DFT results

We ran PBEsol on HSE06 geometries on Ge on Ga's site next to interstitial N in wurtzite GaN (space group P63mc) (charge +1, spin 1/2, about C1 symmetry) and found that its net unpaired spin on all gallium atoms combined is 0.07 electrons, its net unpaired spin on all germanium atoms combined is 0.02 electrons and its net unpaired spin on all nitrogen atoms combined is 0.91 electrons.